5-layer stack of BN in Ab Bc Ab Bc Ca stacking, site letters run upward through the stack, cations lowercase and anions uppercase | rev-vdW-DF2 (remark: not checked against measurements) | spacing between the facing atomic planes of layers 1 and 2 (from the bottom): 3.272 Å | spacing between the facing atomic planes of layers 2 and 3 (from the bottom): 3.258 Å | spacing between the facing atomic planes of layers 3 and 4 (from the bottom): 3.259 Å | spacing between the facing atomic planes of layers 4 and 5 (from the bottom): 3.272 Å
silicon (Si), pair made of an interstitial lithium atom and an interstitial oxygen atom, charge +1, atom: Li with 1 O at 1.87 Å and 7 Si at 2.49 to 2.84 Å, part of the defect | HSE06 ΔSCF on r2SCAN geometries (remark: such values missed their lab check, which had only other elements; one k-point can split like atoms by about 0.3 eV) | core-level Li 1s binding-energy shift (relative to interstitial Li at charge +1): 0.04 eV
gas-phase reaction CHCCHCCF2 → CHCCHCCF + F | ωB97M(2)//PBE0-D3(BJ) (remark: not checked against measurements) | reaction enthalpy at 298 K: 451.9 kJ/mol
surface dissociation step CH$_{3}$NH$_{2}$* + * → CH$_{2}$NH$_{2}$* + H* on Al/Sc-terminated Al$_{3}$Sc(111) | rev-vdW-DF2 (remark: not checked against measurements) | reaction energy (each species adsorbed separately): 0.14 eV
the gas-phase dissociative electron attachment e⁻ + CF3CH2OH → CF3CH2 + OH⁻, parent molecule: 2,2,2-trifluoroethanol | CCSD(T)//ωB97X-D3(BJ) (remark: not checked against measurements) | thermochemical threshold energy at 0 K: 2.24 eV
an isolated pair of neutral Fe and Tl atoms, lowest electronic state found, head-on collision, by centre-of-mass energy | scalar-relativistic ωB97M-V (remark: not checked against measurements; lacks spin-orbit coupling, which matters here) | distance of closest approach (at 1 eV): 2.080 Å | distance of closest approach (at 3 eV): 1.931 Å | distance of closest approach (at 10 eV): 1.695 Å | distance of closest approach (at 30 eV): 1.438 Å | distance of closest approach (at 100 eV): 1.143 Å
wurtzite GaN alloyed with Sc at 50% of the cation sites, (0001)-oriented film at +1% biaxial strain, single Ga$_{24}$Sc$_{24}$N$_{48}$ special quasirandom structure, monodomain | DFT-r2SCAN (remark: not checked against measurements) | elastic constant C11: 259 GPa | elastic constant C12: 143 GPa | elastic constant C13: 125 GPa | elastic constant C33: 136 GPa | elastic constant C44: 89 GPa
gas-phase reaction HfCp(OiPr)3 → HfCp(OH)(OiPr)2 + propene | r2SCAN-D4//PBE0-D3(BJ) (remark: not checked against measurements) | reaction enthalpy at 298 K: 74.3 kJ/mol
bare ruthenium(0001), tetrakis(dimethylamido)hafnium adsorbed on a full inhibitor layer of hexanethiol (bound by HexSH → C6H13S* + ½ H2; 5.7 per nm²), cell footprint 1.57 nm², gas pressure set to 10 Pa | transition-state theory on r2SCAN+rVV10 (remark: not checked against measurements; with estimated vibrations) | log10 of the equilibrium fractional coverage by the intact molecule, ignoring reactions (250 °C): -11.4
SiO$_{2}$(101) (α-cristobalite, 4.9 single silanols/nm²), band of the antisymmetric C-H stretch of CH3 bonded to N (the higher in wavenumber of 2 such; 2 modes per cell) at the reacting site after the step O-H* + SiMe2(NMe2)2 → O-SiMe2(NMe2)* + HNMe2, supercell cross-section 1.6 nm² | DFT-PBEsol (remark: not checked against measurements; the product may have lower forms; rough, from few k-points) | infrared intensity (per cell, summed over both in-plane directions): 27 km/mol
bcc W(110) / D023 Al3Zr(114) junction, layers listed bottom to top, 16:2 commensurate supercell, up to 1.6% strain, close-packed directions misaligned by 15° between successive crystals | PBEsol + Landauer transport (remark: the same calculation in r2SCAN missed its lab check on sharp joins of pure metals; an idealized interface) | specific resistance: 2.44 fΩ m² | mean electron reflection probability (incident from the lower W): 73.8 % | mean electron reflection probability (incident from the upper Al3Zr): 39.8 % | Landauer conductance per area: 0.2324 ×10¹⁵ S/m²
Hf(NEtMe)4 adsorbed on a free monolayer of MoS2, coverage 0.72 per nm², intact | r2SCAN+rVV10 | net Bader charge on the adsorbate: 0.04 e | vacuum level shift on adsorption: -0.26 eV
monoclinic hafnium oxide (space group P2$_{1}$/c), interstitial boron atom, charge 0, spin 1/2, about C1 symmetry, nucleus: Hf with 7 O at 2.06 to 2.36 Å and 1 B at 2.39 Å, 2.39 Å from the atom with the most spin | DFT-HSE06 (remark: this charge is never the stable one) | net spin on the atom (in its Voronoi cell): -0.014 electrons | net s spin on the atom (in its PAW sphere): -0.001 electrons | net p spin on the atom (in its PAW sphere): -0.001 electrons | net d spin on the atom (in its PAW sphere): -0.015 electrons
a free-standing (010) film of 10 cation layers cut from β (C2/m) Ga2O3, indexed on a 12.2 × 3.0 × 5.8 Å cell, with 3 HCl taken up on each face per 69 Å² cell | r2SCAN+rVV10 (remark: not checked against measurements; sensitive to the arrangement of H) | effective coordination number in cation layer 7 (counted from the face with the higher vacuum level): 4.9 | effective coordination number in cation layer 8 (counted from the face with the higher vacuum level): 4.9 | effective coordination number in cation layer 9 (counted from the face with the higher vacuum level): 4.8 | effective coordination number in cation layer 10 (counted from the face with the higher vacuum level): 4.2
a-InGaZnO$_{4}$ cooled at a rate of 3 × 10¹² K/s, In atom (with a share of the trapped electrons; neighbours O at 2.14, 2.18 and 2.29 Å; nearest metal In at 2.84 Å; 3.81 Å from the defect) at an O vacancy holding one H (charge -1; as H on metal; the missing O was bonded to 1 In, 1 Ga and 2 Zn; nearest metals Zn at 1.6 Å, Zn at 1.9 Å, Ga at 2.2 Å, In at 2.6 Å and Ga at 3.0 Å) | LAK on r2SCAN geometries (remark: such values missed their lab check, which had only other elements; a learned potential made the glass; metals trap two of the electrons, and in HSE06 such forms are almost never as stable as charge +1) | quadrupole coupling C_Q of ¹¹⁵In: -335 MHz | field-gradient asymmetry η: 0.69
electron-impact dissociative attachment of SiFBrI$_{2}$ gas forming SiBrI$_{2}$ and F⁻ | PBE0-D3(BJ)//ωB97X-D3(BJ) (remark: not checked against measurements) | thermochemical threshold energy at 0 K: 2.73 eV